Computed values

Crystal  Symmetry  Theory  Result
Au4AlP10  R3m  r²SCAN  average QTAIM atomic volume of Au 22.8 Å3; average QTAIM atomic volume of Al 7.0 Å3; average QTAIM atomic volume of P 18.4 Å3
NaSr3NbO6  R-3c  r²SCAN  average QTAIM atomic volume of Na 8.1 Å3; average QTAIM atomic volume of Sr 16.9 Å3; average QTAIM atomic volume of Nb 8.8 Å3; average QTAIM atomic volume of O 15.4 Å3
LaCoZn2  Cmcm  r²SCAN  average QTAIM atomic volume of La 22.4 Å3; average QTAIM atomic volume of Co 15.8 Å3; average QTAIM atomic volume of Zn 18.0 Å3
MgGa3  I4/mmm  r²SCAN  average QTAIM atomic volume of Mg 6.3 Å3; average QTAIM atomic volume of Ga 21.7 Å3
ZnGeAsP  I212121  r²SCAN  average QTAIM atomic volume of Zn 15.1 Å3; average QTAIM atomic volume of Ge 17.9 Å3; average QTAIM atomic volume of As 26.6 Å3; average QTAIM atomic volume of P 25.0 Å3
C13H13Cl2CuN3OS  P-1  r²SCAN+rVV10  average QTAIM atomic volume of N 12.7 Å3; average QTAIM atomic volume of H 5.7 Å3; average QTAIM atomic volume of Cu 11.5 Å3; average QTAIM atomic volume of C 9.7 Å3; average QTAIM atomic volume of O 14.0 Å3; average QTAIM atomic volume of S 26.8 Å3
Sr2Zn3In6  P-62m  r²SCAN  average QTAIM atomic volume of Sr 21.1 Å3; average QTAIM atomic volume of Zn 22.4 Å3; average QTAIM atomic volume of In 28.2 Å3
triclinic C6H12CaO14P2  P-1  r²SCAN+rVV10  average QTAIM atomic volume of Ca 12.0 Å3; average QTAIM atomic volume of H 2.9 Å3; average QTAIM atomic volume of C 8.5 Å3; average QTAIM atomic volume of P 2.9 Å3; average QTAIM atomic volume of O 16.7 Å3
monoclinic Ca3Si8P14  P2_1/c  r²SCAN  average QTAIM atomic volume of Ca 14.9 Å3; average QTAIM atomic volume of Si 10.1 Å3; average QTAIM atomic volume of P 27.9 Å3
orthorhombic La2RhIr4B4  Fmmm  r²SCAN  average QTAIM atomic volume of La 19.3 Å3; average QTAIM atomic volume of Rh 17.3 Å3; average QTAIM atomic volume of Ir 17.7 Å3; average QTAIM atomic volume of B 8.2 Å3
monoclinic YAg5  C2/m  r²SCAN  average QTAIM atomic volume of Y 15.1 Å3; average QTAIM atomic volume of Ag 20.1 Å3
triclinic CuPdS6  P-1  r²SCAN+rVV10  average QTAIM atomic volume of Cu 12.2 Å3; average QTAIM atomic volume of Pd 16.6 Å3; average QTAIM atomic volume of S 21.2 Å3
orthorhombic RhAsSe  Pca2_1  r²SCAN  average QTAIM atomic volume of Rh 16.1 Å3; average QTAIM atomic volume of As 17.2 Å3; average QTAIM atomic volume of Se 19.9 Å3
Ni9RhPt2  P4/mmm  r²SCAN  average QTAIM atomic volume of Ni 10.4 Å3; average QTAIM atomic volume of Rh 14.5 Å3; average QTAIM atomic volume of Pt 16.7 Å3
tetragonal WNiRhPt  I-4m2  r²SCAN  average QTAIM atomic volume of W 13.1 Å3; average QTAIM atomic volume of Ni 10.6 Å3; average QTAIM atomic volume of Rh 14.4 Å3; average QTAIM atomic volume of Pt 16.7 Å3
orthorhombic HfRh2  Pnma  r²SCAN  average QTAIM atomic volume of Hf 12.1 Å3; average QTAIM atomic volume of Rh 17.7 Å3
monoclinic barium tellurite  P2_1/c  r²SCAN  average QTAIM atomic volume of Ba 24.5 Å3; average QTAIM atomic volume of Te 21.1 Å3; average QTAIM atomic volume of O 17.5 Å3
Ba2TeS  R-3m  r²SCAN+rVV10  average QTAIM atomic volume of Ba 28.8 Å3; average QTAIM atomic volume of Te 52.9 Å3; average QTAIM atomic volume of S 39.6 Å3
monoclinic Sr3RuC4  C2/m  r²SCAN  average QTAIM atomic volume of Sr 18.8 Å3; average QTAIM atomic volume of Ru 25.4 Å3; average QTAIM atomic volume of C 16.9 Å3
tetragonal BaCu6Ge2  P4/mmm  r²SCAN  average QTAIM atomic volume of Ba 27.0 Å3; average QTAIM atomic volume of Cu 13.3 Å3; average QTAIM atomic volume of Ge 23.4 Å3
monoclinic Sc(OH)2Cl  P2_1/m  r²SCAN+rVV10  average QTAIM atomic volume of Sc 8.7 Å3; average QTAIM atomic volume of O 12.4 Å3; average QTAIM atomic volume of H 2.0 Å3; average QTAIM atomic volume of Cl 24.7 Å3
orthorhombic SrCaMnSe3  Pnma  r²SCAN+rVV10  average QTAIM atomic volume of Sr 19.3 Å3; average QTAIM atomic volume of Ca 14.6 Å3; average QTAIM atomic volume of Mn 13.8 Å3; average QTAIM atomic volume of Se 35.2 Å3
tetragonal Fe5Co3  P4/mmm  r²SCAN  average QTAIM atomic volume of Fe 11.2 Å3; average QTAIM atomic volume of Co 11.9 Å3
Rb4V6O12(TeO6)(TeO3)2  R-3c  r²SCAN  average QTAIM atomic volume of Rb 26.8 Å3; average QTAIM atomic volume of V 7.7 Å3; average QTAIM atomic volume of Te 13.3 Å3; average QTAIM atomic volume of O 17.1 Å3